Computed values

Mg2TiSiN4 [Pmn21], O substitutional on N (O_{N}) (site 1 of 3), 1 out of 16 / PBEsol / energy of substitution: -1.60 eV
CsRbCd2P2 [P-3m1], Ge substitutional on P (Ge_{P}), 1 out of 8 / PBEsol+D3(BJ) (remark: doubtful: it includes the strain energy of another functional's geometry) / energy of substitution: 1.30 eV
La6Sn2NO [Fm-3m], As substituting for N, 1 in 4 / mBEEF (remark: doubtful: it includes the strain energy of another functional's geometry) / energy of substitution: 2.34 eV
Ga8TeSe3S4 [Pm], P substituting for S (site 1 of 4), 1 in 8 / PET-OMat-S+D3(BJ) (machine-learned potential) / energy of substitution: 1.49 eV